Simulation summary

- yttrium dialuminide (YAl2) (Fd-3m), (100)-oriented surface, Y termination above 2 Al: r²SCAN vacuum work function 2.9 eV
- ScRh4In3 (I4/mmm), (100) surface, ending in ScRh4In3 over ScRh4In3: r²SCAN vacuum work function 4.5 eV
- ScCu4In (F-43m), (111) surface, ending in Sc over Cu: r²SCAN vacuum work function 3.5 eV
- LaRh2Si2N (I4/mmm), (001) surface, ending in Si over 2 Rh: r²SCAN vacuum work function 4.8 eV
- PbPdYb (P-62m), (11-21)-oriented surface, 2 Pd termination above 2 Yb: r²SCAN vacuum work function 3.5 eV
- TaNiGe (Pnma), (001) surface, ending in Ni over Ge: r²SCAN vacuum work function 4.6 eV
- Au2CaSi2 (I4/mmm), (001)-oriented surface, Si termination above 2 Au: r²SCAN vacuum work function 4.6 eV
- SrRh6SiAs3 (P-6m2), (10-10) surface, ending in 2 As over Rh: r²SCAN vacuum work function 4.3 eV
- Ba3O7Pt2 (Cc), (130)-oriented surface, Ba (out of Ba6O) termination above Ba: r²SCAN vacuum work function 2.1 eV
- Ge3Nd2Zn6 (P-62m), (11-21)-oriented surface, Zn termination above Ge: r²SCAN vacuum work function 4.4 eV
- tantalum monoboride (TaB) (Cmcm), (010)-oriented surface, B termination above Ta: r²SCAN vacuum work function 4.8 eV [experimental value: TaB (Cmcm): work function = 2.89 eV]
- Ti6CN2 (P42/mnm), (001) surface, ending in Ti2N over Ti2C: r²SCAN vacuum work function 3.1 eV